Computed values

cubic Yb4Os7Ge6 (Im-3m); TASK; mean density of states in a window of roughly ±0.4 eV centred on EF 0.757 states/eV per atom
tetragonal Ni5InTe (P4/mmm), neutral tellurium vacancy, 28-atom supercell; DFT (r2SCAN); mean density of states in a window of roughly ±0.4 eV centred on EF 0.883 states/eV per atom
NpSbTe (P4/nmm); DFT-PBEsol; mean density of states in a window of roughly ±0.4 eV centred on EF 2.293 states/eV per atom; spin polarization P close to the Fermi level 89.29 %; maximum spin magnetic moment on a single atom 3.593 Bohr magnetons
TaS2 (R-3m), Zn substituting for Ta, 1 in 8; rVV10; mean density of states in a window of roughly ±0.4 eV centred on EF 0.388 states/eV per atom
tetragonal Ca8Pt5Au (I-4), neutral platinum vacancy (site 1 of 2), 28-atom supercell; optPBE-vdW; mean density of states in a window of roughly ±0.4 eV centred on EF 0.420 states/eV per atom
tetragonal MgTaIr2 (P4/mmm), neutral tantalum antisite on the iridium site, 32-atom supercell; DFT (r2SCAN); mean density of states in a window of roughly ±0.4 eV centred on EF 0.549 states/eV per atom
tetragonal MoNi2Cu (P4/mmm), aluminum at the nickel position, 1 out of 16; HISS; mean density of states in a window of roughly ±0.4 eV centred on EF 0.424 states/eV per atom
cubic MoAl12 (Im-3), neutral interstitial aluminum, 52-atom supercell; r2SCAN+SOC (remark: doubtful); mean density of states in a window of roughly ±0.4 eV centred on EF 0.300 states/eV per atom
tetragonal Ba2MgCu3As4 (P-4m2), neutral arsenic vacancy (site 2 of 3), 30-atom supercell; r2SCAN+rVV10+SOC; mean density of states in a window of roughly ±0.4 eV centred on EF 0.195 states/eV per atom
cubic NbWMo2 (Fm-3m), neutral niobium vacancy, 32-atom supercell; BEEF-vdW; mean density of states in a window of roughly ±0.4 eV centred on EF 0.669 states/eV per atom
Y3Si (Pnma), neutral Y vacancy (3-fold site), 32-atom cell; DFT-PBEsol; mean density of states in a window of roughly ±0.4 eV centred on EF 1.236 states/eV per atom
PdNi4Cu3 (P2/c), In substituting for Pd, 1 in 4; r2SCAN+rVV10; mean density of states in a window of roughly ±0.4 eV centred on EF 0.861 states/eV per atom; net spin magnetization integrated over the cell 9.668 Bohr magnetons; maximum spin magnetic moment on a single atom 0.714 Bohr magnetons
trigonal TiSnTaSe6 (P3m1), iodine at the selenium position (site 6 of 6), 1 out of 24; TASK; mean density of states in a window of roughly ±0.4 eV centred on EF 0.265 states/eV per atom
ZrIBr2 (Cmcm), S substituting for Br, 1 in 16; r2SCAN+D3(BJ)+SOC; mean density of states in a window of roughly ±0.4 eV centred on EF 0.185 states/eV per atom
tetragonal Mo3P (trimolybdenum phosphide) (I-42m), selenium at the phosphorus position, 12.5% Se substitution; hybrid DFT (HSE06); mean density of states in a window of roughly ±0.4 eV centred on EF 0.547 states/eV per atom
cubic Li3BaTa4O12 (Im-3); vdW-DF-cx (remark: doubtful: the average over energy may be far from the value at the Fermi level itself, and can even change the other way); mean density of states in a window of roughly ±0.4 eV centred on EF 0.137 states/eV per atom
rhombohedral Ag7In6 (R-3m), neutral indium vacancy (8-fold site), 26-atom supercell; DFT (LDA); mean density of states in a window of roughly ±0.4 eV centred on EF 0.354 states/eV per atom
tetragonal CaMg26Sc18Ru9 (P4/mmm); optPBE-vdW; mean density of states in a window of roughly ±0.4 eV centred on EF 0.485 states/eV per atom
monoclinic V2WMoSi8 (P2/m), titanium at the vanadium position (site 2 of 2), 1 out of 4; r2SCAN+SOC; mean density of states in a window of roughly ±0.4 eV centred on EF 0.305 states/eV per atom
cubic TiRuRhAl (F-43m), silicon at the aluminum position, 1 out of 8; DFT-PBEsol; mean density of states in a window of roughly ±0.4 eV centred on EF 0.348 states/eV per atom
Sr2GaAl7 (P-4m2); vdW-DF-cx; mean density of states in a window of roughly ±0.4 eV centred on EF 0.267 states/eV per atom
trigonal TiMoTe4 (P-3m1); r2SCAN+rVV10; mean density of states in a window of roughly ±0.4 eV centred on EF 0.295 states/eV per atom
Ru5Co3 (P3m1), Mo substituting for Ru (site 4 of 5), 20% Mo; hybrid DFT (HSE06); mean density of states in a window of roughly ±0.4 eV centred on EF 0.618 states/eV per atom; spin polarization P close to the Fermi level -18.24 %; net spin magnetization integrated over the cell 6.926 Bohr magnetons; maximum spin magnetic moment on a single atom 2.255 Bohr magnetons
hexagonal Mg2Cu3P (P63/mmc), silver at the magnesium position, 1 out of 12; r2SCAN+D3(BJ); mean density of states in a window of roughly ±0.4 eV centred on EF 0.185 states/eV per atom
Ba3Zn4Si4 (Immm); AM05; mean density of states in a window of roughly ±0.4 eV centred on EF 0.333 states/eV per atom
CaYPd6 (P-6m2), neutral Y interstitial, 24-atom cell; DFT-PBEsol; mean density of states in a window of roughly ±0.4 eV centred on EF 0.381 states/eV per atom
cubic ScAuZnIn (F-43m), mercury at the zinc position, 1 out of 8; optPBE-vdW; mean density of states in a window of roughly ±0.4 eV centred on EF 0.367 states/eV per atom
Zr3Pt2AuAl3 (P31m), neutral Au-on-Zr antisite, 54-atom cell; DFT (r2SCAN); mean density of states in a window of roughly ±0.4 eV centred on EF 0.491 states/eV per atom
tetragonal Y2Pt3AuAl4 (P-4m2); r2SCAN+rVV10; mean density of states in a window of roughly ±0.4 eV centred on EF 0.534 states/eV per atom
tetragonal VW2 (I4/mmm), tin at the vanadium position, 1 out of 9; r2SCAN+rVV10; mean density of states in a window of roughly ±0.4 eV centred on EF 0.571 states/eV per atom
MgAg3Ga3 (R-3), neutral C interstitial, 28-atom cell; BEEF-vdW; mean density of states in a window of roughly ±0.4 eV centred on EF 0.307 states/eV per atom
tetragonal Nb4MoNi (P4/mmm); r2SCAN+rVV10; mean density of states in a window of roughly ±0.4 eV centred on EF 0.953 states/eV per atom